DFT results

low-quartz SiO2(10-10) with 7.6 vicinal silanols per nm², reaction O-H* + AlMe3 → O-AlMe2* + CH4 (first ligand exchange), 1.31 nm² simulation cell / HSE06-D3(BJ)//r2SCAN+rVV10 (remark: not checked against measurements) / precursor-state adsorption energy before reaction (negative = bound) -1.15 eV / reaction energy with both reactants and products at infinite separation -2.73 eV / reaction energy to the adsorbed product state, referenced to the separated reactants, before desorption -2.89 eV / product desorption energy 0.16 eV
clean Ge(111)-2×2 adatom surface, reaction Si4H10(g) → Si2H5* + Si2H5* (dissociative adsorption; Si2H5 goes to the Ge rest atom and Si2H5 to the Ge adatom) at an adatom and the nearest rest atom (bare Ge and bare Ge), 1.66 nm² simulation cell / r2SCAN+rVV10 (remark: not checked against measurements) / precursor-state adsorption energy before reaction (negative = bound) -0.57 eV / E(product) − E(separated reactants) -1.53 eV
bare α-Al2O3(0001), reaction SiH4 → SiH3* + H* (dissociative adsorption), 1.37 nm² cell / RPBE//r2SCAN+rVV10 (remark: not checked against measurements) / energy of adsorption of the unreacted species (exothermic taken as negative) -0.03 eV / ΔE_r (separated reactants → product) at the best site found -0.36 eV
hydroxylated monoclinic HfO2(-111), with 2.3 terminal OH, 2.3 bridging OH and 2.3 H2O per nm², reaction O-H* + AlCl3 → O-AlCl2* + HCl (first ligand exchange), 1.31 nm² cell / RPBE//r2SCAN+rVV10 (remark: not checked against measurements; includes a rearrangement of the surface; other bonds change too) / energy of adsorption of the unreacted species (exothermic taken as negative) -0.96 eV
clean 2×1-reconstructed Si(001), reaction Al(CH3)3(g) → Al(CH3)2* + CH3* (dissociative adsorption; the two halves go to neighbouring atoms of two dimers in one row) at whichever two nearby dimer atoms give the lowest path (bare Si and bare Si), computational cell spanning 2.36 nm^2 / rev-vdW-DF2//r2SCAN+rVV10 (remark: not checked against measurements) / energy of adsorption of the unreacted species (exothermic taken as negative) -0.92 eV / ΔE_r (separated reactants → product) at the best site found -2.37 eV
bare InAs(110), etch step *InCl + HCl(g) → *InCl-Cl + H (on 1 As), where Cl is shared with In (HCl splitting its H-Cl bond; once the site has reacted with 1 HCl), 1.57 nm² cell / r2SCAN+rVV10 (remark: not checked against measurements) / adsorption energy of the pre-reaction complex (negative if exothermic) -0.75 eV / energy change on forming the product from the separated reactants -0.47 eV
clean AlN(11-20) surface, reaction PH3(g) → PH2* + H* (dissociative adsorption; PH2 goes to the Al atom and H to the N atom) at two bonded surface atoms (bare Al and bare N), computational cell spanning 1.07 nm^2 / rev-vdW-DF2//r2SCAN+rVV10 (remark: not checked against measurements) / energy of adsorption of the unreacted species (exothermic taken as negative) -0.97 eV / E(product) − E(separated reactants) -1.24 eV